orthorhombic Cu2GeSe3 [Imm2] | DFT (r2SCAN) | ρ: 5.599 g/cm3 | average distance from each atom to its closest neighbor: 2.387 angstrom | lattice parameter a: 3.985 angstrom | unit-cell edge length b: 11.73 angstrom | c lattice constant: 5.542 angstrom | average distance d_avg from Se to the 4 nearest atoms: 2.413 angstrom [expt.: density 5.57 g/cm³, a = 5.589, c = 5.485 Å (298 K, on the paper's own axes)]
ordered YSn0.5Ge0.5 [No. 38], superlattice with a 1 + 1 repeat | DFT (r2SCAN) | ρ: 6.090 g/cm3 | average distance from each atom to its closest neighbor: 2.926 angstrom | lattice parameter a: 4.113 angstrom | unit-cell edge length b: 4.407 angstrom | c lattice constant: 11.11 angstrom | average distance d_avg from Ge to the 9 nearest atoms: 3.075 angstrom
Ir2Pb3 [No. 164] | DFT (r2SCAN) | ρ: 14.94 g/cm3 | average distance from each atom to its closest neighbor: 2.857 angstrom | lattice parameter a: 4.600 angstrom | c lattice constant: 6.099 angstrom | average distance d_avg from Pb to the 6 nearest atoms: 2.944 angstrom
BaSrCuO3 [Pmmn], 2 + 2 superlattice | DFT (r2SCAN) | ρ: 5.928 g/cm3 | average distance from each atom to its closest neighbor: 2.158 angstrom | lattice parameter a: 4.010 angstrom | unit-cell edge length b: 12.80 angstrom | c lattice constant: 7.348 angstrom | average distance d_avg from Ba to the 7 nearest atoms: 2.744 angstrom
Mg2YLuAu4Zn4 [No. 10], superlattice with a 1 + 1 repeat | DFT (r2SCAN) | ρ: 10.12 g/cm3 | average distance from each atom to its closest neighbor: 2.713 angstrom | lattice parameter a: 6.488 angstrom | unit-cell edge length b: 4.476 angstrom | c lattice constant: 7.695 angstrom | β (conventional cell): 90.08 °
Ga4Se3STe2 [Cm] | hybrid DFT (HSE06) | ρ: 4.684 g/cm3 | average distance from each atom to its closest neighbor: 2.414 angstrom | lattice parameter a: 12.79 angstrom | unit-cell edge length b: 7.285 angstrom | c lattice constant: 7.300 angstrom | β (conventional cell): 123.2 °
ordered Mo0.5W0.5FePt2 [No. 123], superlattice with a 1 + 1 repeat | DFT-PBEsol | ρ: 17.12 g/cm3 | average distance from each atom to its closest neighbor: 2.687 angstrom | lattice parameter a: 2.711 angstrom | c lattice constant: 15.46 angstrom | average distance d_avg from W to the 12 nearest atoms: 2.748 angstrom | average distance d_avg from Mo to the 12 nearest atoms: 2.746 angstrom
PtSiGe [No. 123], superlattice with a 2 + 2 repeat | DFT (r2SCAN) | ρ: 9.584 g/cm3 | average distance from each atom to its closest neighbor: 2.519 angstrom | lattice parameter a: 4.161 angstrom | c lattice constant: 11.84 angstrom | average distance d_avg from Si to the 4 nearest atoms: 2.476 angstrom | average distance d_avg from Ge to the 4 nearest atoms: 2.636 angstrom